Simulation summary

* Cu2Sb-type MnAlGe (P4/nmm, tetragonal), In replacing Al, site fraction 1/8: MACE-MPA-0 (machine-learned potential) substitution energy E_sub 1.1 eV
* rhombohedral BaPdCuSi(11-20) (R3m, rhombohedral), 4.2 Å thick film: DFT (r2SCAN) surface formation energy 0.9 J/m^2
* monoclinic Ge4SSe2Te (Pm, monoclinic): rVV10 (remark: without LO-TO splitting) highest phonon wavenumber at q = 0 (without LO–TO splitting) 273 1/cm
* tetragonal LaPdIn4Ga2 (P4/mmm, tetragonal), neutral interstitial O atom, 32 atoms/cell: DFT (r2SCAN) largest displacement of a host atom 0.354 Å
* Pb4Ti2ZrSnO12 (Fmm2): hybrid DFT (HSE06) cell volume per atom 13 Å³/atom
* tetragonal U2Ir2Sn (P4/mbm, tetragonal): DFT-LDA density of states within about 0.4 eV of the Fermi energy 2.284 states/eV per atom, spin polarisation in the vicinity of the Fermi level 35.62 %, maximum local spin moment 0.813 μ_B
* tetragonal Sr2PdGa10(101) (I4/mmm, tetragonal), 8.6 Å thick film: r²SCAN+rVV10 work function φ 4.1 eV
* monoclinic SrPO3F(001) (P21/c, monoclinic), 6.9 Å thick film: hybrid DFT (HSE06) computed minimum direct band gap 6.609 eV
* trigonal BaSi2 (P-3m1, trigonal), neutral interstitial C atom, 27 atoms/cell: AM05 density of states within about 0.4 eV of the Fermi energy 0.378 states/eV per atom
* orthorhombic Cs2CaClI3(010) (Immm, orthorhombic), 15.1 Å thick film: r²SCAN+D3(BJ) (remark: doubtful: it includes the strain energy of another functional's geometry) surface formation energy 0.2 J/m^2
* monoclinic InRhBr6 (C2, monoclinic), freestanding sheet, layer count 1: rev-vdW-DF2 computed minimum direct band gap 1.848 eV
* tetragonal CaLaCo4As4(101) (P4/mmm, tetragonal), 11.1 Å thick film: PBEsol+DMFT largest screened d-shell local moment in the paramagnetic phase 0.412 μ_B, highest instantaneous on-site magnetic moment of the d electrons 1.428 μ_B, quasiparticle mass enhancement factor m*/m_b 1.520
* Na4Al2Sc2Te5Se3 (Cm): DFT (PBEsol) (remark: doubtful: the gap is so narrow that the bands may be inverted) directional harmonic mean hole mass ⟨1/m_h*⟩⁻¹ 0.302 m₀
* CsO3Br (R3m), (11-20) surface, 9.7 Å film: DFT (r2SCAN) electron affinity (EA) 2.1 eV
* rhombohedral Bi3Se4 (R-3m, rhombohedral), Ca replacing Bi (site 2 of 2), site fraction 1/12: HSE06+D3(BJ) density of states within about 0.4 eV of the Fermi energy 0.270 states/eV per atom
* Ba2GaSi3 (Fmmm), neutral Ga interstitial, 24-atom cell: DFT (r2SCAN) density of states within about 0.4 eV of the Fermi energy 0.489 states/eV per atom
* orthorhombic Ta2NbN3 (Amm2, orthorhombic), neutral Nb vacancy, 30-atom supercell, referenced to the pure elements: vdW-DF (remark: doubtful: it includes the strain energy of another functional's geometry) ΔE_f 2.9 eV
* MgRuGa, slab model of the (100) surface, about 10 Å thick, orientation given in the ordered crystal's axes, with aluminum in place of the outermost gallium: DFT (PBEsol) average nearest-neighbour interatomic distance 2.578 Å, height difference Δz between the highest and lowest atoms 8.796 Å, distance from a substituent to the closest unsubstituted atom of the slab 2.475 Å
* Ta4V3C7 (R-3m), P substituting for C (site 4 of 4), 14.3% P: optB86b-vdW density of states within about 0.4 eV of the Fermi energy 0.512 states/eV per atom
* tetragonal TiCuAl2 (P4/mmm, tetragonal): MACE-MPA-0 (machine-learned potential) (remark: doubtful: it relaxed to a cell whose proportions differ from the given one's by over 8%) cell volume per atom 15 Å³/atom
* VCrRu2 (P4/mmm): DFT-LDA density of states within about 0.4 eV of the Fermi energy 1.363 states/eV per atom, spin polarisation in the vicinity of the Fermi level 34.85 %, maximum local spin moment 1.863 μ_B
* monoclinic Na2ScSbS4 (P2/m, monoclinic): DFT (PBEsol) Hill-averaged shear modulus G_H 31.81 GPa, modulus of elasticity (Hill average) 78.94 GPa, VRH Poisson's ratio 0.241, polycrystalline longitudinal elastic wave velocity v_l 5.266 km/s, speed of sound (shear waves, polycrystal) 3.078 km/s, Θ_D (elastic) 367.9 K
* rhombohedral Ca2RhPt3 (R-3m, rhombohedral), neutral Pt vacancy, 24 atoms/cell: DFT (r2SCAN) density of states within about 0.4 eV of the Fermi energy 0.485 states/eV per atom
* rhombohedral La2ScAlO6 (R-3, rhombohedral): DFT (PBEsol) computed bandgap 4.4 eV
* orthorhombic LaPS (Pnma, orthorhombic), Si replacing P, 12.5% Si doping: mBEEF (remark: doubtful: the moment doesn't fit the electron count, so bands are partly filled on this k-mesh) net magnetic moment of the simulation cell (spin only) 0.877 μ_B, maximum local spin moment 0.124 μ_B
* orthorhombic Mg5PdZn2 (Fmmm, orthorhombic), Ni replacing Pd, site fraction 1/4: SevenNet-0 (machine-learned potential) substitution energy E_sub 1.4 eV
* tetragonal Cs2SeF2Cl4 (I4/mmm, tetragonal), Al replacing Se, site fraction 1/4: DD-PBE0 computed largest energy gap near the Fermi level 4.266 eV, net magnetic moment of the simulation cell (spin only) 1 μ_B, maximum local spin moment 0.173 μ_B
* SnPtS3Se (C2/m): hybrid DFT (HSE06) lattice parameter along the a axis 12.47 Å, b lattice parameter 7.267 Å, unit cell dimension c 7.356 Å
* orthorhombic CaMg4Ir (Pmma, orthorhombic), neutral Ir vacancy, 24-atom supercell, referenced to the pure elements: r²SCAN+rVV10 (remark: doubtful: it includes the strain energy of another functional's geometry) ΔE_f 1.8 eV
* tetragonal Ca2TiGeO6 (I4/m, tetragonal): DFT (PBEsol) cell volume per atom 11 Å³/atom
* orthorhombic La2Au4Ag3(001) (Fmmm, orthorhombic), 21.7 Å thick film: hybrid DFT (HSE06) work function φ 3.7 eV
* tetragonal SnPbSeTe (I-4m2, tetragonal): SevenNet-0 (machine-learned potential) cell volume per atom 32 Å³/atom